Relaxed structures from a DFT study of the reaction C3H9Si* → CH3* + C2H6Si* at a full inhibitor layer of (dimethylamino)trimethylsilane (bound by SiMe3(NMe2) → SiC3H9* + C2H6N*; 1.1 per nm²) on Ru(0001), with a quarter layer of O in hcp hollows (2×2)

They can include metastable forms and reference structures, such as a clean host or a free molecule. Learned potentials proposed many of the starting structures, and made any amorphous part.

A slab (C10H30N2O7Ru112Si2), relaxed in r2SCAN+rVV10 with the first 56 atoms held:
163
Lattice="14.2712 0 0 -7.1356 12.3592 0 0 0 27.5" pbc="T T F"
Ru 4.077 0.589 6
Ru 11.213 0.589 6
Ru -0.51 1.471 6
Ru 6.626 1.471 6
Ru 2.039 2.354 6
Ru 9.174 2.354 6
Ru 4.587 3.237 6
Ru 11.723 3.237 6
Ru 0 4.12 6
Ru 7.136 4.12 6
Ru 2.548 5.003 6
Ru 9.684 5.003 6
Ru -2.039 5.885 6
Ru 5.097 5.885 6
Ru 0.51 6.768 6
Ru 7.645 6.768 6
Ru -4.078 7.651 6
Ru 3.058 7.651 6
Ru -1.529 8.534 6
Ru 5.607 8.534 6
Ru 1.019 9.417 6
Ru 8.155 9.417 6
Ru -3.568 10.299 6
Ru 3.568 10.299 6
Ru -1.019 11.182 6
Ru 6.116 11.182 6
Ru -5.606 12.065 6
Ru 1.529 12.065 6
Ru 5.606 0.294 8.126
Ru 12.742 0.294 8.126
Ru 1.019 1.177 8.126
Ru 8.155 1.177 8.126
Ru 3.568 2.06 8.126
Ru 10.703 2.06 8.126
Ru -1.019 2.943 8.126
Ru 6.116 2.943 8.126
Ru 1.529 3.826 8.126
Ru 8.665 3.826 8.126
Ru 4.078 4.708 8.126
Ru 11.213 4.708 8.126
Ru -0.51 5.591 8.126
Ru 6.626 5.591 8.126
Ru 2.039 6.474 8.126
Ru 9.174 6.474 8.126
Ru -2.549 7.357 8.126
Ru 4.587 7.357 8.126
Ru 0 8.239 8.126
Ru 7.136 8.239 8.126
Ru -4.587 9.122 8.126
Ru 2.548 9.122 8.126
Ru -2.039 10.005 8.126
Ru 5.097 10.005 8.126
Ru 0.51 10.888 8.126
Ru 7.645 10.888 8.126
Ru -4.077 11.771 8.126
Ru 3.058 11.771 8.126
Ru 4.076 0.596 10.218
Ru 11.221 0.61 10.242
Ru 9.183 2.355 10.228
Ru -0.006 4.113 10.227
Ru 5.092 5.892 10.225
Ru -4.084 7.645 10.228
Ru 1.022 9.411 10.216
Ru 3.563 10.268 10.242
Ru 6.646 1.439 10.27
Ru -0.528 1.478 10.262
Ru 2.05 2.361 10.268
Ru 4.554 3.242 10.275
Ru 11.729 3.208 10.262
Ru 7.165 4.158 10.268
Ru 2.556 4.969 10.259
Ru 9.658 4.992 10.268
Ru -2.018 5.904 10.252
Ru 0.481 6.772 10.259
Ru 7.628 6.757 10.265
Ru 3.077 7.667 10.279
Ru -1.525 8.499 10.268
Ru 5.587 8.526 10.265
Ru 8.173 9.414 10.252
Ru -3.612 10.307 10.267
Ru -0.999 11.204 10.274
Ru 6.112 11.179 10.257
Ru -5.59 12.065 10.255
Ru 1.509 12.063 10.278
Ru 12.722 0.301 12.332
Ru 0.979 1.164 12.279
Ru -1.082 2.882 12.349
Ru 6.11 2.937 12.257
Ru 11.225 4.702 12.263
Ru 2.025 6.455 12.261
Ru 9.16 6.474 12.315
Ru 7.108 8.284 12.28
Ru -2.019 9.999 12.258
Ru 5.068 9.991 12.337
Ru 7.648 10.884 12.28
Ru 3.12 11.755 12.273
Ru 5.707 0.283 12.356
Ru 8.114 1.094 12.363
Ru 3.528 2.138 12.374
Ru 10.78 2.07 12.366
Ru 1.61 3.797 12.36
Ru 3.998 4.647 12.363
Ru -0.54 5.654 12.353
Ru -2.443 7.32 12.362
Ru 4.549 7.446 12.376
Ru -0.056 8.159 12.361
Ru 2.61 9.077 12.366
Ru -4.604 9.209 12.44
Ru 0.485 10.971 12.368
Ru -4.118 11.717 12.427
Ru 8.637 3.924 12.46
Ru 6.712 5.584 12.462
O 4.134 0.657 13.534
O 9.194 2.289 13.527
O 5.006 5.893 13.53
O -4.013 7.607 13.541
O 0.99 9.399 13.501
O -0.001 4.116 13.731
O 4.547 11.465 13.89
N 7.585 4.646 14.14
N -4.316 10.462 14.097
H 6.369 2.825 14.203
H -2.218 9.955 14.296
H 7.9 10.883 14.468
H 8.866 6.232 14.739
C 6.743 3.675 14.831
C -3.115 10.235 14.893
C -5.427 10.7 15.01
C 8.237 5.456 15.174
H 5.872 4.161 15.279
Si -0.003 4.177 15.415
H -2.845 11.14 15.447
H 9.954 1.139 15.544
H -0.149 1.723 15.519
H 11.811 3.921 15.475
H 2.22 5.241 15.521
H 0.936 6.456 15.496
H 1.967 10.518 15.477
Si 4.257 11.478 15.537
H 7.325 3.152 15.6
H -1.992 5.623 15.555
H 3.183 9.248 15.576
H -3.266 9.394 15.58
H -5.236 11.586 15.629
H 11.655 1.566 15.699
H 1.528 2.263 15.651
H -5.591 9.83 15.657
H 8.864 4.814 15.806
H 7.475 5.938 15.801
C -1.741 4.62 15.914
C 1.225 5.483 15.905
C 2.921 10.249 15.934
C 10.895 0.847 16.016
C 0.504 2.474 15.974
H 6.181 10.018 16.065
H 6.62 11.725 16.271
C 5.826 10.99 16.417
H -1.869 4.602 17
H 1.295 5.581 16.992
H 2.779 10.191 17.017
H 10.781 0.93 17.101
H 0.453 2.362 17.06
H 5.641 10.91 17.491

A slab (C10H30N2O7Ru112Si2), relaxed in r2SCAN+rVV10 with the first 56 atoms held:
163
Lattice="14.2712 0 0 -7.1356 12.3592 0 0 0 27.5" pbc="T T F"
Ru 4.077 0.589 6
Ru 11.213 0.589 6
Ru -0.51 1.471 6
Ru 6.626 1.471 6
Ru 2.039 2.354 6
Ru 9.174 2.354 6
Ru 4.587 3.237 6
Ru 11.723 3.237 6
Ru 0 4.12 6
Ru 7.136 4.12 6
Ru 2.548 5.003 6
Ru 9.684 5.003 6
Ru -2.039 5.885 6
Ru 5.097 5.885 6
Ru 0.51 6.768 6
Ru 7.645 6.768 6
Ru -4.078 7.651 6
Ru 3.058 7.651 6
Ru -1.529 8.534 6
Ru 5.607 8.534 6
Ru 1.019 9.417 6
Ru 8.155 9.417 6
Ru -3.568 10.299 6
Ru 3.568 10.299 6
Ru -1.019 11.182 6
Ru 6.116 11.182 6
Ru -5.606 12.065 6
Ru 1.529 12.065 6
Ru 5.606 0.294 8.126
Ru 12.742 0.294 8.126
Ru 1.019 1.177 8.126
Ru 8.155 1.177 8.126
Ru 3.568 2.06 8.126
Ru 10.703 2.06 8.126
Ru -1.019 2.943 8.126
Ru 6.116 2.943 8.126
Ru 1.529 3.826 8.126
Ru 8.665 3.826 8.126
Ru 4.078 4.708 8.126
Ru 11.213 4.708 8.126
Ru -0.51 5.591 8.126
Ru 6.626 5.591 8.126
Ru 2.039 6.474 8.126
Ru 9.174 6.474 8.126
Ru -2.549 7.357 8.126
Ru 4.587 7.357 8.126
Ru 0 8.239 8.126
Ru 7.136 8.239 8.126
Ru -4.587 9.122 8.126
Ru 2.548 9.122 8.126
Ru -2.039 10.005 8.126
Ru 5.097 10.005 8.126
Ru 0.51 10.888 8.126
Ru 7.645 10.888 8.126
Ru -4.077 11.771 8.126
Ru 3.058 11.771 8.126
Ru 4.075 0.596 10.219
Ru 11.22 0.61 10.242
Ru 9.183 2.355 10.228
Ru -0.007 4.114 10.227
Ru 5.091 5.892 10.227
Ru -4.084 7.644 10.227
Ru 1.022 9.412 10.217
Ru 3.562 10.268 10.242
Ru 6.646 1.439 10.269
Ru -0.528 1.477 10.262
Ru 2.05 2.362 10.268
Ru 4.553 3.241 10.275
Ru 11.728 3.208 10.261
Ru 7.164 4.159 10.267
Ru 2.555 4.969 10.259
Ru 9.657 4.993 10.268
Ru -2.018 5.905 10.252
Ru 0.481 6.772 10.259
Ru 7.628 6.756 10.266
Ru 3.077 7.667 10.279
Ru -1.525 8.499 10.268
Ru 5.587 8.526 10.265
Ru 8.174 9.414 10.253
Ru -3.612 10.307 10.267
Ru -0.999 11.204 10.274
Ru 6.112 11.179 10.257
Ru -5.591 12.064 10.256
Ru 1.509 12.064 10.278
Ru 12.721 0.301 12.332
Ru 0.979 1.164 12.279
Ru -1.083 2.881 12.347
Ru 6.112 2.935 12.254
Ru 11.224 4.701 12.263
Ru 2.024 6.455 12.261
Ru 9.16 6.473 12.315
Ru 7.108 8.283 12.281
Ru -2.02 9.996 12.258
Ru 5.067 9.991 12.336
Ru 7.646 10.884 12.28
Ru 3.12 11.754 12.273
Ru 5.706 0.284 12.356
Ru 8.112 1.095 12.364
Ru 3.527 2.137 12.374
Ru 10.779 2.069 12.365
Ru 1.611 3.797 12.363
Ru 3.997 4.646 12.363
Ru -0.541 5.655 12.352
Ru -2.444 7.321 12.363
Ru 4.548 7.445 12.376
Ru -0.056 8.159 12.36
Ru 2.61 9.076 12.366
Ru -4.603 9.21 12.439
Ru 0.485 10.97 12.368
Ru -4.119 11.717 12.427
Ru 8.632 3.922 12.459
Ru 6.713 5.586 12.466
O 4.133 0.656 13.534
O 9.195 2.291 13.528
O 5.004 5.892 13.53
O -4.014 7.608 13.54
O 0.989 9.399 13.502
O -0.006 4.116 13.731
O 4.546 11.464 13.891
N 7.59 4.648 14.142
N -4.319 10.463 14.097
H 6.154 2.987 14.215
H -2.204 10.029 14.297
H 7.893 10.865 14.466
H 8.932 6.187 14.731
C 6.757 3.682 14.851
C -3.12 10.234 14.896
C -5.434 10.69 15.008
C 8.286 5.428 15.171
H 11.778 3.931 15.403
Si -0.037 4.17 15.415
H -0.17 1.718 15.475
H 7.378 3.023 15.468
H 6.016 4.2 15.469
H 0.909 6.446 15.502
H -3.249 9.356 15.538
H 1.989 10.455 15.481
H -2.887 11.12 15.497
Si 4.256 11.469 15.538
H 9.898 1.089 15.561
H 2.187 5.226 15.572
H -2.021 5.628 15.557
H 3.236 9.216 15.574
H -5.25 11.577 15.629
H 11.588 1.566 15.683
H 1.496 2.262 15.704
H -5.592 9.818 15.655
H 8.905 4.761 15.784
H 7.553 5.927 15.818
C -1.784 4.611 15.885
C 1.183 5.475 15.928
C 2.95 10.209 15.935
C 10.855 0.826 16.017
C 0.455 2.464 15.976
H 6.202 10.044 16.078
H 6.618 11.76 16.262
C 5.835 11.016 16.419
H -1.941 4.553 16.966
H 1.224 5.584 17.015
H 2.812 10.145 17.019
H 10.759 0.912 17.104
H 0.347 2.334 17.056
H 5.654 10.946 17.495
